{"formula": "Ti2Co3Al", "sg": "P4/mmm, no. 123", "case": "(001) biaxial strain, ε = -1.5%", "xc": "MACE-MPA-0 (machine-learned potential)", "strain-induced change in total energy [meV atom⁻¹]": 3.808, "average in-plane stress (σxx + σyy)/2 (tensile > 0) [GPa]": -3.026}
{"formula": "SrAuIn", "sg": "Pnma, no. 62", "case": "(001) biaxial strain, ε = +0.75%", "xc": "PET-OMat-S (machine-learned potential)", "strain-induced change in total energy [meV atom⁻¹]": 0.470, "average in-plane stress (σxx + σyy)/2 (tensile > 0) [GPa]": 0.344}